First-principles data

crystal & system & theory & remark & stable defect charge from VBM to CBM of amorphous In$_{3}$GaZn$_{2}$O$_{8}$ [e] \\
\hline
In on Al's site near the interface of amorphous Al2O3 on amorphous In3GaZn2O8 & 0.4 Å into the amorphous In3GaZn2O8 from interface 1, at a site bonded to 5 O & HISS & one site in one model; shallow levels aren't counted & 0.00 \\